[ωB97M-V/SMD//B3LYP-D4] the first transition state in the aqueous cleavage of the Zn-S bond of Zn(OH)(H2O)2-SH (a cluster model of ZnS) by HF, 3 further explicit waters, etchant at 1 mol/L, a path on which the metal first binds the new group; at this point: Zn-F forms: Wiberg bond index (WBI) for the Zn-S bond to the departing group = 0.32, IAO-derived charge of the zinc center = 1.49 e, IAO-derived partial atomic charge on the S being displaced = -0.86 e, Wiberg bond index (WBI) for the incipient Zn–F bond = 0.06